Calculated properties

underdense amorphous InGaZnO₄ of density 5.24 g/cm³, O atom (bonded to 1 In, 1 Ga and 1 Zn; 2.51 Å from the defect) at interstitial H (charge -1; as a hydroxyl; nearest metals Ga at 2.6 Å, In at 2.7 Å, In at 2.7 Å, In at 2.9 Å and Zn at 3.0 Å) by DFT-r2SCAN (remark: not checked against measurements; a learned potential made the glass; metals trap two of the electrons, and in HSE06 such forms are almost never as stable as charge +1; includes a lasting rearrangement of the glass; without the cell's charged background, about 0.2 eV higher per unit of positive charge; with the core hole its sign may differ) => ΔE_B(O 1s, initial state) with respect to the pristine-film O average -0.31 eV, initial-state O 1s core-level binding energy shift relative to the same atom in the defect-free structure -0.02 eV